Relaxed structures from a DFT study of these cases:
- the etch step (*Si)2(*SiF)SiF + Br(g) → (*Si)2SiBrF + *SiF• (Br• breaking the Si-Si dimer bond) on Si(100)-(2×1), with one F on each dimer atom
- the etch step Br(g) → Br (on its neighbour Si), with the surface's Si-Si parted (the first reaction of Br• near the Si-Si dimer bond of (*Si)2(*SiF)SiF) on Si(100)-(2×1), with one F on each dimer atom

They can include metastable forms and reference structures, such as a clean host or a free molecule. Learned potentials proposed many of the starting structures, and made any amorphous part.

A slab (BrF8H16Si56, net moment 1 μB), relaxed in r2SCAN+rVV10 with the first 32 atoms held:
81
Lattice="10.8715 0 0 0 10.8715 0 0 0 27.5" pbc="T T F"
H 0.806 0.806 6.004
H 6.24 0.804 6
H 1.912 1.912 6.004
H 7.35 1.914 6
H 3.523 3.523 6.004
H 8.957 3.522 6
H 4.63 4.63 6.004
H 10.068 4.632 6
H 0.804 6.24 6
H 6.241 6.241 6.004
H 1.914 7.35 6
H 7.348 7.348 6.004
H 3.522 8.957 6
H 8.959 8.959 6.004
H 4.632 10.068 6
H 10.066 10.066 6.004
Si 0 0 6.927
Si 5.436 0 6.927
Si 2.718 2.718 6.927
Si 8.154 2.718 6.927
Si 0 5.436 6.927
Si 5.436 5.436 6.927
Si 2.718 8.154 6.927
Si 8.154 8.154 6.927
Si 4.077 1.359 8.286
Si 9.513 1.359 8.286
Si 1.359 4.077 8.286
Si 6.795 4.077 8.286
Si 4.077 6.795 8.286
Si 9.513 6.795 8.286
Si 1.359 9.513 8.286
Si 6.795 9.513 8.286
Si 8.135 0.018 9.641
Si 5.437 2.703 9.639
Si 10.855 2.741 9.645
Si 2.697 5.45 9.649
Si 8.184 5.418 9.64
Si 0.025 8.114 9.646
Si 5.416 8.18 9.643
Si 2.738 10.862 9.64
Si 1.376 1.38 10.935
Si 6.811 6.805 10.916
Si 9.52 9.505 10.915
Si 6.777 1.359 11.048
Si 4.062 4.071 10.951
Si 9.52 4.081 11.075
Si 1.353 6.765 11.092
Si 4.075 9.528 11.066
Si 0.013 0.007 12.223
Si 5.454 5.444 12.227
Si 2.707 2.723 12.317
Si 8.163 8.161 12.258
Si 8.126 2.733 12.426
Si 2.709 8.165 12.441
Si 5.437 0.014 12.468
Si 0.001 5.399 12.525
Si 9.491 1.244 13.595
Si 6.738 4.148 13.715
Si 4.164 6.772 13.663
Si 9.455 6.858 13.742
Si 6.858 9.468 13.725
Si 1.283 9.574 13.704
Si 4.039 1.429 13.767
Si 1.428 3.996 13.851
Si 3.268 5.024 14.926
Si 7.642 5.95 14.93
Si 5.936 7.665 14.917
Si 10.36 8.676 14.933
Si 8.656 10.393 14.927
Si 2.306 0.383 14.984
Si 4.947 3.264 14.96
Si 1.004 2.327 15.524
F 10.381 2.231 16.106
F 2.85 10.597 16.341
F 5.42 2.892 16.443
F 2.932 5.646 16.365
F 8.021 5.556 16.435
F 5.522 8.044 16.416
F 10.766 8.302 16.436
F 8.265 10.812 16.419
Br 2.15 2.844 17.371

A slab (BrF8H16Si56, net moment 1 μB), relaxed in r2SCAN+rVV10 with the first 32 atoms held:
81
Lattice="10.8715 0 0 0 10.8715 0 0 0 27.5" pbc="T T F"
H 0.806 0.806 6.004
H 6.24 0.804 6
H 1.912 1.912 6.004
H 7.35 1.914 6
H 3.523 3.523 6.004
H 8.957 3.522 6
H 4.63 4.63 6.004
H 10.068 4.632 6
H 0.804 6.24 6
H 6.241 6.241 6.004
H 1.914 7.35 6
H 7.348 7.348 6.004
H 3.522 8.957 6
H 8.959 8.959 6.004
H 4.632 10.068 6
H 10.066 10.066 6.004
Si 0 0 6.927
Si 5.436 0 6.927
Si 2.718 2.718 6.927
Si 8.154 2.718 6.927
Si 0 5.436 6.927
Si 5.436 5.436 6.927
Si 2.718 8.154 6.927
Si 8.154 8.154 6.927
Si 4.077 1.359 8.286
Si 9.513 1.359 8.286
Si 1.359 4.077 8.286
Si 6.795 4.077 8.286
Si 4.077 6.795 8.286
Si 9.513 6.795 8.286
Si 1.359 9.513 8.286
Si 6.795 9.513 8.286
Si 8.134 0.02 9.643
Si 5.457 2.697 9.643
Si 10.852 2.738 9.644
Si 8.173 5.416 9.643
Si 2.699 5.455 9.642
Si 0.02 8.134 9.643
Si 5.416 8.174 9.643
Si 2.737 10.852 9.643
Si 1.359 1.358 10.931
Si 4.078 4.076 10.93
Si 6.796 6.795 10.931
Si 9.512 9.514 10.931
Si 6.795 1.358 11.07
Si 9.511 4.076 11.068
Si 1.359 6.795 11.067
Si 4.078 9.515 11.069
Si -0.001 0.001 12.258
Si 2.721 2.717 12.258
Si 5.438 5.433 12.257
Si 8.154 8.154 12.258
Si 5.437 0.001 12.464
Si 8.153 2.717 12.463
Si -0.001 5.435 12.458
Si 2.719 8.154 12.457
Si 9.57 1.302 13.731
Si 4.022 1.415 13.732
Si 1.411 4.019 13.723
Si 6.739 4.133 13.732
Si 4.136 6.743 13.721
Si 9.459 6.85 13.725
Si 6.852 9.457 13.732
Si 1.304 9.567 13.725
Si 2.217 0.498 14.932
Si 0.505 2.214 14.935
Si 4.929 3.225 14.939
Si 3.214 4.941 14.919
Si 7.655 5.938 14.931
Si 5.939 7.65 14.934
Si 10.374 8.653 14.932
Si 8.66 10.366 14.935
F 2.608 0.092 16.431
F 0.117 2.612 16.436
F 5.318 2.836 16.441
F 2.797 5.361 16.413
F 8.058 5.548 16.43
F 5.54 8.037 16.436
F 10.77 8.259 16.432
F 8.269 10.757 16.438
Br 2.97 5.148 19.339

A slab (BrF8H16Si56), relaxed in r2SCAN+rVV10 with the first 32 atoms held:
81
Lattice="10.8715 0 0 0 10.8715 0 0 0 27.5" pbc="T T F"
H 0.806 0.806 6.004
H 6.24 0.804 6
H 1.912 1.912 6.004
H 7.35 1.914 6
H 3.523 3.523 6.004
H 8.957 3.522 6
H 4.63 4.63 6.004
H 10.068 4.632 6
H 0.804 6.24 6
H 6.241 6.241 6.004
H 1.914 7.35 6
H 7.348 7.348 6.004
H 3.522 8.957 6
H 8.959 8.959 6.004
H 4.632 10.068 6
H 10.066 10.066 6.004
Si 0 0 6.927
Si 5.436 0 6.927
Si 2.718 2.718 6.927
Si 8.154 2.718 6.927
Si 0 5.436 6.927
Si 5.436 5.436 6.927
Si 2.718 8.154 6.927
Si 8.154 8.154 6.927
Si 4.077 1.359 8.286
Si 9.513 1.359 8.286
Si 1.359 4.077 8.286
Si 6.795 4.077 8.286
Si 4.077 6.795 8.286
Si 9.513 6.795 8.286
Si 1.359 9.513 8.286
Si 6.795 9.513 8.286
Si 8.139 0.015 9.643
Si 5.459 2.695 9.637
Si 10.866 2.73 9.638
Si 8.159 5.424 9.638
Si 2.695 5.459 9.637
Si 0.015 8.139 9.643
Si 5.424 8.159 9.638
Si 2.73 10.866 9.638
Si 4.077 4.077 10.914
Si 9.513 9.512 10.945
Si 1.369 1.369 10.958
Si 9.512 4.077 11.029
Si 6.785 6.785 10.958
Si 4.077 9.513 11.029
Si 6.797 1.357 11.063
Si 1.357 6.796 11.063
Si 0.005 0.005 12.26
Si 2.74 2.74 12.256
Si 5.414 5.413 12.256
Si 8.149 8.149 12.26
Si 8.182 2.711 12.423
Si 10.843 5.442 12.423
Si 2.712 8.182 12.423
Si 5.442 10.843 12.423
Si 3.979 1.343 13.678
Si 9.568 1.298 13.724
Si 1.343 3.979 13.678
Si 6.81 4.174 13.678
Si 4.175 6.811 13.678
Si 9.457 6.855 13.724
Si 6.855 9.456 13.724
Si 1.299 9.568 13.724
Si 5.435 2.718 14.843
Si 2.717 5.437 14.841
Si 2.19 0.491 14.926
Si 0.491 2.189 14.926
Si 7.663 5.964 14.926
Si 5.965 7.662 14.926
Si 10.365 8.659 14.912
Si 8.66 10.365 14.912
F 6.222 1.931 15.984
F 1.931 6.222 15.984
Br 4.077 4.077 16.333
F 2.637 0.118 16.422
F 0.119 2.636 16.422
F 8.035 5.517 16.422
F 5.518 8.035 16.422
F 10.728 8.297 16.43
F 8.298 10.727 16.43

A slab (BrF8H16Si56, net moment 1 μB), relaxed in r2SCAN+rVV10 with the first 32 atoms held:
81
Lattice="10.8715 0 0 0 10.8715 0 0 0 27.5" pbc="T T F"
H 0.806 0.806 6.004
H 6.24 0.804 6
H 1.912 1.912 6.004
H 7.35 1.914 6
H 3.523 3.523 6.004
H 8.958 3.522 6
H 4.63 4.63 6.004
H 10.068 4.632 6
H 0.804 6.24 6
H 6.241 6.241 6.004
H 7.348 7.348 6.004
H 1.914 7.35 6
H 3.522 8.958 6
H 8.959 8.959 6.004
H 4.632 10.068 6
H 10.066 10.066 6.004
Si 0 0 6.927
Si 5.436 0 6.927
Si 2.718 2.718 6.927
Si 8.154 2.718 6.927
Si 0 5.436 6.927
Si 5.436 5.436 6.927
Si 2.718 8.154 6.927
Si 8.154 8.154 6.927
Si 4.077 1.359 8.286
Si 9.513 1.359 8.286
Si 1.359 4.077 8.286
Si 6.795 4.077 8.286
Si 4.077 6.795 8.286
Si 9.513 6.795 8.286
Si 1.359 9.513 8.286
Si 6.795 9.513 8.286
Si 8.135 0.019 9.646
Si 5.457 2.697 9.644
Si 10.862 2.735 9.638
Si 8.163 5.423 9.64
Si 2.696 5.458 9.646
Si 0.02 8.134 9.647
Si 5.419 8.164 9.638
Si 2.731 10.863 9.641
Si 4.077 4.077 10.93
Si 9.513 9.513 10.937
Si 1.369 1.374 10.951
Si 9.518 4.083 11.038
Si 6.78 6.785 10.95
Si 4.071 9.507 11.038
Si 6.795 1.359 11.072
Si 1.359 6.795 11.078
Si 0.007 0.003 12.263
Si 2.74 2.736 12.287
Si 5.418 5.414 12.286
Si 8.151 8.147 12.263
Si 8.181 2.728 12.432
Si 5.426 10.845 12.433
Si 10.854 5.431 12.452
Si 2.723 8.172 12.452
Si 9.569 1.313 13.718
Si 4.019 1.37 13.714
Si 1.389 4.01 13.729
Si 6.784 4.136 13.714
Si 4.145 6.764 13.729
Si 9.46 6.858 13.742
Si 6.841 9.457 13.718
Si 1.297 9.566 13.742
Si 2.208 0.498 14.945
Si 5.18 2.975 14.925
Si 7.657 5.946 14.945
Si 10.343 8.683 14.943
Si 8.636 10.39 14.91
Si 0.492 2.208 14.95
Si 2.629 5.525 15.025
Si 5.946 7.662 14.95
F 1.535 6.619 15.484
F 5.739 2.416 16.316
F 2.612 0.121 16.449
F 8.034 5.542 16.448
F 8.243 10.782 16.413
F 0.098 2.607 16.451
F 5.547 8.056 16.451
F 10.636 8.39 16.488
Br 3.404 4.749 16.968

A slab (BrF8H16Si56), relaxed in r2SCAN+rVV10 with the first 32 atoms held:
81
Lattice="10.8715 0 0 0 10.8715 0 0 0 27.5" pbc="T T F"
H 0.806 0.806 6.004
H 6.24 0.804 6
H 1.912 1.912 6.004
H 7.35 1.914 6
H 3.523 3.523 6.004
H 8.957 3.522 6
H 4.63 4.63 6.004
H 10.068 4.632 6
H 0.804 6.24 6
H 6.241 6.241 6.004
H 1.914 7.35 6
H 7.348 7.348 6.004
H 3.522 8.957 6
H 8.959 8.959 6.004
H 4.632 10.068 6
H 10.066 10.066 6.004
Si 0 0 6.927
Si 5.436 0 6.927
Si 2.718 2.718 6.927
Si 8.154 2.718 6.927
Si 0 5.436 6.927
Si 5.436 5.436 6.927
Si 2.718 8.154 6.927
Si 8.154 8.154 6.927
Si 4.077 1.359 8.286
Si 9.513 1.359 8.286
Si 1.359 4.077 8.286
Si 6.795 4.077 8.286
Si 4.077 6.795 8.286
Si 9.513 6.795 8.286
Si 1.359 9.513 8.286
Si 6.795 9.513 8.286
Si 8.138 0.016 9.644
Si 5.457 2.696 9.638
Si 10.861 2.734 9.639
Si 8.165 5.422 9.636
Si 2.696 5.458 9.64
Si 0.016 8.137 9.643
Si 5.42 8.164 9.639
Si 2.732 10.86 9.636
Si 1.365 1.363 10.943
Si 4.077 4.076 10.919
Si 6.79 6.788 10.943
Si 9.513 9.512 10.942
Si 9.514 4.081 11.042
Si 4.072 9.511 11.042
Si 6.794 1.36 11.065
Si 1.358 6.795 11.067
Si 2.729 2.726 12.244
Si 5.428 5.423 12.244
Si 0.005 0.003 12.255
Si 8.15 8.148 12.255
Si 8.173 2.716 12.429
Si 10.851 5.446 12.44
Si 2.707 8.174 12.44
Si 5.437 10.852 12.429
Si 9.57 1.305 13.713
Si 3.978 1.353 13.687
Si 1.357 3.975 13.68
Si 6.801 4.175 13.688
Si 4.178 6.796 13.68
Si 9.456 6.862 13.731
Si 6.848 9.454 13.713
Si 1.291 9.569 13.731
Si 2.186 0.494 14.928
Si 0.49 2.193 14.926
Si 5.27 2.883 14.852
Si 2.851 5.302 14.852
Si 7.659 5.968 14.928
Si 5.96 7.663 14.926
Si 10.344 8.681 14.916
Si 8.64 10.384 14.896
F 4.084 4.07 15.463
F 5.779 2.374 16.263
F 2.623 0.105 16.422
F 0.098 2.633 16.418
F 8.048 5.531 16.423
F 5.519 8.055 16.418
F 10.683 8.34 16.448
F 8.245 10.779 16.4
Br 2.091 6.062 16.758
